First-principles data

Task: estimate the DFT-r2SCAN result for an O atom (bonded to 1 In, 1 Ga and 1 Zn; 2.46 Å from the defect) at an O vacancy holding two H (charge +2; as one H on metal and a hydroxyl; the missing O was bonded to 1 In, 1 Ga and 1 Zn; nearest metals In at 2.0 Å, Ga at 2.0 Å, Zn at 2.5 Å, Zn at 2.9 Å and Ga at 2.9 Å) in amorphous InGaZnO4 quenched at 3 K/ps (remark: such values missed their lab check; a learned potential made the glass).
Answer: quadrupole coupling C_Q of ¹⁷O 3.93 MHz and field-gradient asymmetry η 0.39